Within PET-OMAD-S (machine-learned potential), Ag7 Al1 Au1 Ge1 Sb1 in Cm is found to have a bulk modulus B of 100 GPa.
Cu2 Ni5 Ti1 in I4/mmm was studied in MACE-MPA-0 (machine-learned potential), where its bulk modulus B equals 164 GPa.
La4 N4 Ni1 Pd1 in Cmmm was studied in PET-OMat-S (machine-learned potential), where its bulk modulus B equals 106 GPa.
Hf5 Ru4 Zn1 in P4/mmm was studied in MACE-MPA-0 (machine-learned potential), where its bulk modulus B equals 171 GPa.
Within DFT (PBEsol), C3 Cr2 N1 Ti2 in R-3m is found to have a bulk modulus B of 316 GPa.
Within SevenNet-l3i5 (machine-learned potential), Ru4NiPt3Al8 in I4/mmm is found to have a bulk modulus B of 183 GPa.
Within SevenNet-l3i5 (machine-learned potential), Al8 Cu2 Eu4 Ni1 Pt1 in Cm is found to have a bulk modulus B of 59 GPa.
Be6 Mn8 O24 S1 Se1 Si6 in P23 was studied in DFT (r2SCAN) (remark: not the ground state), where its bulk modulus B equals 125 GPa.
Within DFT (PBEsol), Ni6 Rh3 Ta2 V1 in C2/m is found to have a bulk modulus B of 257 GPa.
Ti4Pt2Si3Ge in Amm2 was studied in DFT (PBEsol), where its bulk modulus B equals 177 GPa.
Within DFT (r2SCAN), As1 In3 N1 Sb1 in Cm is found to have a bulk modulus B of 59 GPa.
NbSn2 in Fddd was studied in PET-MAD-S 1.6 (machine-learned potential), where its bulk modulus B equals 91 GPa.
Ag2 S5 Sr2 Zr1 in C2/m was studied in PET-MAD-S 1.6 (machine-learned potential), where its bulk modulus B equals 65 GPa.
Within DFT (PBEsol), Ir1 P1 Sb1 in P21/c is found to have a bulk modulus B of 169 GPa.
Within DFT (r2SCAN), Ni3 Pt2 U1 in Imm2 is found to have a bulk modulus B of 217 GPa.
Al1 Cl6 Sc1 in R3 was studied in rev-vdW-DF2, where its bulk modulus B equals 19 GPa.